{"compound": "Cu4Y3Ge4", "space_group": "Immm", "method": "DFT (r2SCAN)", "mean Bader basin volume V_Bader of Y [Å^3]": 15.8, "mean Bader basin volume V_Bader of Cu [Å^3]": 16.2, "mean Bader basin volume V_Bader of Ge [Å^3]": 21.8}